Simulation summary

[PBEsol] NaAuTe in P63mc (remark: without LO-TO splitting): highest phonon wavenumber at q = 0 (without LO–TO splitting) = 146 cm-1
[PBEsol] MgCdHg4Te6 in P3m1 (remark: without LO-TO splitting): highest phonon wavenumber at q = 0 (without LO–TO splitting) = 253 cm-1
[PET-OMat-S (machine-learned potential)] ordered HfTa0.5Nb0.5C2 in I4/mmm (remark: without LO-TO splitting): highest phonon wavenumber at q = 0 (without LO–TO splitting) = 659 cm-1
[r²SCAN] KGaSnSeS3 in P1, on the lattice of KGaGeSeS3 (remark: without LO-TO splitting): highest phonon wavenumber at q = 0 (without LO–TO splitting) = 370 cm-1